First-principles data

Task: estimate the r2SCAN result for tetragonal F6KNaSi (#131).
Answer: ρ_calc 2.72 g/cm³ and E_coh 4.68 eV atom⁻¹

Q: What does rev-vdW-DF2 give for rhombohedral I2Pb3S2 (#166)?
A: The ρ_calc is 6.85 g/cm³ and the energy above the lowest-energy combination of other phases is 13 meV per atom.